Computed values

With PBEsol on rescaled r2SCAN geometries, we obtain for an isolated 2.95 nm thick (001) slab of NbAs (niobium arsenide) (I4_1md) (20 atomic layers, unlike faces with the top one Nb-terminated, with 8.3 O atoms/nm² adsorbed in an ordered layer on the top face) (remark: this method missed its lab check on elements' work functions) a (Φ_top + Φ_bottom)/2 of 5.16 eV. Calculations on a suspended 1.2 nm diameter [2-1-10]-oriented nanowire of Pd2Al3 (P-3m1) (30 atoms per repeat, as Al18Pd12) with DFT-r2SCAN (remark: this method missed its lab check on elements' work functions) yield a Φ of 4.34 eV. With rev-vdW-DF2//r2SCAN+rVV10, we obtain for the initially bare NiSi(010) surface (Pnma, shortest axis b) at an adsorbed O coverage of 0.9 nm⁻² (1.13 nm² cell) (remark: a rebuilt layer, which a real surface needn't reach; the starting surface has a lower form) an electron work function of 5.06 eV and a Φ(modified) − Φ(unmodified) of 0.19 eV. Calculations on W(110) + 0.5 ML O (2×1, 3-fold hollow) + 14.2 Cl(ads) per nm² (1.13 nm² cell) with rev-vdW-DF2//r2SCAN+rVV10 (remark: a rebuilt layer, which a real surface needn't reach; r2SCAN+rVV10 missed its lab check on level shifts) yield an electron work function of 5.66 eV and a Φ(modified) − Φ(unmodified) of 0.39 eV. Calculations on initially unpassivated cobalt (0001) surface with hydrogen adsorbed to an areal density of 9.5 atoms/nm² (0.63 nm² cell) with RPBE//r2SCAN+rVV10 (remark: r2SCAN+rVV10 missed its lab check on level shifts) yield an electron work function of 4.85 eV and a Φ(modified) − Φ(unmodified) of 0.02 eV. Calculations on a suspended 0.49 nm diameter [001]-oriented nanowire of Ta2Si (ditantalum silicide) (I4/mcm) (6 atoms per repeat, as Ta4Si2) with RPBE on rescaled r2SCAN geometries (remark: this method missed its lab check on elements' work functions; run without spin, though it may be magnetic) yield a Φ of 4.04 eV. With RPBE on rescaled r2SCAN geometries, we obtain for a free-standing 0.77 nm diameter [110] nanowire of Os2Al3 (I4/mmm) (15 atoms per repeat, as Al9Os6) (remark: this method missed its lab check on elements' work functions) a Φ of 4.31 eV. Calculations on initially bare Al(100), after adsorbing 18.9 N per nm² (1.27 nm² cell) with RPBE//r2SCAN+rVV10 (remark: a rebuilt layer, which a real surface needn't reach; r2SCAN+rVV10 missed its lab check on level shifts) yield an electron work function of 3.07 eV and a Φ(modified) − Φ(unmodified) of -1.17 eV.